{"formula": "monoclinic Ta4CrCo7", "sg": "#8", "case": "close pair", "xc": "DFT (r2SCAN)", "remark": "doubtful: it includes the strain energy of another functional's geometry", "pair binding energy (negative = bound) [eV]": 0.149}
{"formula": "hexagonal Zn4Al3", "sg": "#176", "case": "neutral Al_Zn (next to 3 Al and 9 Zn), 28-atom cell", "xc": "DFT (LDA)", "DOS within ~0.4 eV of EF [states/eV per atom]": 0.356}